Computed values

| formula | symmetry | functional | L* value | CIELAB a* | b* | metric chroma C*_ab |
|---|---|---|---|---|---|---|
| In11La3Pt | P4/mmm | r2SCAN | 87 | -2 | 6 | 6 |
| As2GaIn2Ni7 | C2/m | r2SCAN | 82 | 0.00 | 7 | 7 |
| B2MoTi | Pmc2_1 | r2SCAN | 77 | 2 | 5 | 5 |
| Ca2ScZrAs4 | P2/m | r2SCAN | 68 | -4 | 13 | 14 |
| CSe5Ta4 | C2/m | r2SCAN | 72 | 2 | 2 | 3 |
| Ru3V2Zr | P4/mmm | r2SCAN | 84 | 0.00 | -2 | 2 |
| InMgZn2 | P4/mmm | r2SCAN | 95 | -1 | 1 | 2 |
| Ag5S | Cmmm | r2SCAN | 77 | -1 | 4 | 5 |
| CuPt2Zn5 | I4/mmm | r2SCAN | 91 | -5 | 24 | 24 |
| AgBiO3 | C2/m | r2SCAN | 54 | -1 | 6 | 6 |
| Au5CuPd | Cmmm | r2SCAN | 82 | 1 | 6 | 6 |
| Ti5C4O | C2/m | r2SCAN | 69 | -2 | -4 | 4 |